SCAN+rVV10 run on PbZnCd2SSe3 (#6) finished: formation energy per atom = -0.59 eV per atom
r2SCAN+D3(BJ) run on Pd4Pt2AlIn (#139) finished: formation energy per atom = -0.55 eV per atom